Compound & Space group & System & Method & Result \\
\hline
HfSeTe & - & niobium-for-hafnium substitution (Nb_Hf) in a sheet, 25% Nb-doped & DFT-PBE & DOS near E_F (about ±0.4 eV) 0.360 states/eV per atom \\
Ti2WSi6 & C222, No. 21 & (001) facet, film thickness 19.4 Å & DFT-PBEsol & work function 3.8 eV \\